First-principles data

With MACE-MPA-0 (machine-learned potential), we obtain for ordered Ta0.5Nb0.5W2 (P-3m1) (remark: without LO-TO splitting) a highest zone-center phonon frequency of 248 cm-1.

With PBEsol, we obtain for V8Mo (I4/mmm) (remark: without LO-TO splitting) a highest zone-center phonon frequency of 260 cm-1.

With EAM (force field), we obtain for Fe3Ni4 (Immm) (remark: without LO-TO splitting) a highest zone-center phonon frequency of 494 cm-1.

With PBEsol, we obtain for IrRhAl4 (C2/m) (remark: without LO-TO splitting) a highest zone-center phonon frequency of 437 cm-1.

Calculations on HfFeGe (P4/nmm) with MACE-MPA-0 (machine-learned potential) (remark: without LO-TO splitting) yield a highest zone-center phonon frequency of 267 cm-1.

Calculations on ordered YAs0.5Sb0.5 (P63/mmc) with PET-MAD-S 1.6 (machine-learned potential) (remark: without LO-TO splitting) yield a highest zone-center phonon frequency of 202 cm-1.

Calculations on CaHgBr2 (R-3m) with PBEsol (remark: without LO-TO splitting) yield a highest zone-center phonon frequency of 242 cm-1.

With PBEsol, we obtain for SrSn5Te6 (C2/m) (remark: without LO-TO splitting) a highest zone-center phonon frequency of 131 cm-1.

Calculations on Mg6InBi5 (P-1) with PBEsol (remark: without LO-TO splitting) yield a highest zone-center phonon frequency of 237 cm-1.

Calculations on Fe4PtNi3 (R3m) with EAM (force field) (remark: without LO-TO splitting) yield a highest zone-center phonon frequency of 293 cm-1.

Calculations on VNi2Zn (P4/mmm) with LDA (remark: without LO-TO splitting) yield a highest zone-center phonon frequency of 313 cm-1.

Calculations on V2WSi6 (C222) with PBEsol (remark: without LO-TO splitting) yield a highest zone-center phonon frequency of 450 cm-1.

Calculations on CaAg2GeF8 (Cmmm) with PBEsol (remark: without LO-TO splitting) yield a highest zone-center phonon frequency of 566 cm-1.

Calculations on MnFe2Co3 (P4/mmm) with MEAM (force field) (remark: without LO-TO splitting) yield a highest zone-center phonon frequency of 288 cm-1.

Calculations on TiPd4 (I4/m) with PBEsol (remark: without LO-TO splitting) yield a highest zone-center phonon frequency of 201 cm-1.

Calculations on TiCu2 (P63/mmc) with PBEsol (remark: without LO-TO splitting) yield a highest zone-center phonon frequency of 348 cm-1.